First-principles data

Formula; System; Functional; Remark; Free energy of activation ΔG_act (25 °C, max. rise from reactants or any prior minimum) [kJ mol⁻¹]; log10 of the Eyring rate constant per bond (s⁻¹) at 25 °C and 1 M etchant
wet chemical oxidation of the Si-Si bond of SiH(SiH₃)₂-SiH₃ (Si cluster model) with aqueous H₂O₂; 1 M etchant, +4 explicit H2O, multi-step oxidation; LC-ωPBE-D3(BJ)/SMD//B3LYP-D4; this method missed its lab check; 157.3; -14.8